{"formula": "SnIn2O2", "sg": "P-3", "xc": "r²SCAN+rVV10", "ΔHf [eV per atom]": -1.20}
{"formula": "GeSi2P4", "sg": "C2", "xc": "r²SCAN+rVV10", "magnetic moment per atom [μB per atom]": 0.00}